First-principles data

[TASK] a C vacancy with added H near the interface of nitrided SiO2 on the polar faces of 4H-SiC, 3.8 Å into the 4H-SiC from interface 1, the Si face, (0001), of 4H-SiC against nitrided SiO2 (remark: one site in one model; shallow levels aren't counted; the passivant doesn't stay bonded at the defect; the defect moves or rebonds away from this site): q(E_F = E_VBM), 4H-SiC = 3 e, stable charge state at the CBM of 4H-SiC = -1 e